Computed values

MS1 run on NaFeGe2O6 [C2/c], (001) surface, 7.9 Å film (remark: not the ground state; doubtful: the gap is so narrow that the bands may be crossed or inverted) finished: calculated band gap = 0.0 eV
PBEsol run on Sc₅Si₃ [P6₃/mcm], zirconium substituting for scandium (8-fold site), substituted fraction x = 1/30 finished: density of states within about 0.4 eV of the Fermi level = 0.713 states/eV per atom
rVV10 run on ordered Ga₂S₁.₅Te₁.₅ [Cm] finished: density of states within about 0.2 eV of the Fermi level = 0.203 states/eV per atom
PBEsol run on ordered Hf₂Sn₀.₅Ge₀.₅ [P4/mcc] finished: elastic constant C33 = 244.4 GPa, elastic constant C44 = 98.66 GPa, Poisson's ratio (Hill average) = 0.248, longitudinal speed of sound in a polycrystal = 4.383 km/s, transverse speed of sound in a polycrystal = 2.537 km/s, elastic Debye temperature = 307.9 K
BEEF-vdW run on ordered Zr₀.₅Ti₀.₅TaN₂ [Pmm2], molybdenum substituting for titanium, substituted fraction x = 1/4 (remark: doubtful: it includes the strain energy of another functional's geometry) finished: substitution energy = 2.7 eV
r2SCAN run on Zn₂Cu₄Ca [I4/mmm], (101) surface, thickness t = 11.7 Å finished: work function = 4.4 eV
mBEEF run on Nb₃Se [Pm3̄n] finished: calculated band gap = 0.0 eV
HSE06 run on TiMn₂S₄ [C2/m], (110) surface, thickness t = 9.4 Å (remark: doubtful: it includes the strain energy of another functional's geometry) finished: surface energy = 0.1 J/m²
r2SCAN run on Ru₂EuP₂ [I4/mmm], neutral phosphorus-on-ruthenium antisite defect, 25-atom supercell finished: density of states within about 0.4 eV of the Fermi level = 0.966 states/eV per atom, spin polarisation near the Fermi level = 61.80 %, net spin moment of the cell = 34.04 μB, largest spin moment on one atom = 6.411 μB
rev-vdW-DF2 run on beta-GaS [P63/mmc] finished: electron effective mass = 0.18 electron masses
r2SCAN run on BiSb₇ [R3m] finished: density = 6.790 g/cm³, mean distance to the nearest neighbour = 2.933 Å, lattice constant a = 8.735 Å, lattice constant c = 11.79 Å, mean distance from Bi to its 6 nearest neighbours = 3.215 Å, mean distance from Sb to its 6 nearest neighbours = 3.216 Å
r2SCAN run on ordered NbW₀.₂Mo₀.₈ [P4/mmm], (101) surface, thickness t = 12.5 Å finished: work function = 3.6 eV
PBEsol run on Tl₃Sr₅ [Fmmm] finished: density of states within about 0.4 eV of the Fermi level = 1.118 states/eV per atom
PBEsol run on Ru₂Sr₂O₇ [I4₁/amd], nitrogen substituting for oxygen (next to 4 Sr), substituted fraction x = 1/28 finished: lattice constant a = 7.326 Å, lattice constant c = 10.36 Å, mean distance from the doped site to its 4 nearest neighbours = 2.300 Å, change in volume per atom = 0.256 %
PET-OMAD-S (machine-learned potential) run on Rb₅H₃Cl₂ [C2/m], (100) surface, thickness t = 12.5 Å finished: surface energy = 0.3 J/m²
PBEsol+DMFT run on AlMnTlF₆ [P312], sulfur substituting for fluorine, substituted fraction x = 1/18 finished: largest lasting moment of a d shell in the paramagnet = 4.920 μB, largest instantaneous moment of a d shell = 4.928 μB
r2SCAN run on ordered MgSe₀.₅Te₀.₅ [P3m1], (112̄0) surface, thickness t = 6.6 Å finished: surface energy = 0.4 J/m²
HSE06 run on Sc2O, (101) film, about 12 Å thick, with La for the outermost Sc finished: calculated band gap = 0.0 eV
PBEsol run on Bi₄Sc₂Ba₃ [C2/m] finished: shear modulus (Hill average) = 13.24 GPa, Young's modulus (Hill average) = 33.97 GPa, Poisson's ratio (Hill average) = 0.282, longitudinal speed of sound in a polycrystal = 2.572 km/s, transverse speed of sound in a polycrystal = 1.416 km/s
PBEsol run on Mo₅NbTi [Fmm2] (remark: without LO-TO splitting) finished: highest zone-center phonon = 261 cm⁻¹
HISS run on ordered BeSiP₁.₅As₀.₅ [C2], antimony substituting for arsenic, substituted fraction x = 1/6 finished: calculated widest gap near the Fermi level = 1.912 eV, calculated gap between filled and empty levels = 1.912 eV
PBEsol run on Cd₃LiRbO₄ [Cm], (010) surface, thickness t = 5.5 Å finished: electron affinity = 3.7 eV
PBEsol+DMFT run on Cu5NiSb2 [I4/mmm] finished: calculated band gap = 0.0 eV
rMS-RPBEl run on RuRb₂Cl₄Br₂ [I4/mmm] finished: density of states within about 0.4 eV of the Fermi level = 0.367 states/eV per atom, spin polarisation near the Fermi level = -98.64 %, largest spin moment on one atom = 1.497 μB
HSE06 run on Al₄Ir₅W [P4/mmm], (110) surface, thickness t = 4.1 Å finished: density of states within about 0.2 eV of the Fermi level = 0.526 states/eV per atom
SCAN0 run on CrTl₂AgCl₆ [C2/m], magnesium substituting for thallium, substituted fraction x = 1/8 (remark: doubtful) finished: calculated widest gap near the Fermi level = 1.895 eV, calculated gap between filled and empty levels = 1.895 eV
BEEF-vdW run on BiPbK [P6₃mc] (remark: doubtful: it includes the strain energy of another functional's geometry) finished: formation energy = -0.2 eV per atom
HISS run on AlNaP₂Se₆, 2D form finished: ionization energy = 7.2 eV
HSE06 run on SiO₂ (silica) [P2₁2₁2₁] finished: calculated widest gap near the Fermi level = 7.505 eV, calculated gap between filled and empty levels = 7.505 eV; vs expt.: SiO2 (hexagonal, P3121): band gap 8.9 eV (direct)
PBEsol run on α-MoB2 [P6/mmm], Nb substituting for Mo, 25% Nb finished: density of states within about 0.4 eV of the Fermi level = 0.436 states/eV per atom
PBEsol run on Ni₄CoSc₅ [P4/mmm] finished: formation energy = -0.5 eV per atom
PET-OMat-S (machine-learned potential) run on Co₄FeMn₅ [P4/mmm], (110) surface, thickness t = 4.0 Å finished: surface energy = 2.4 J/m²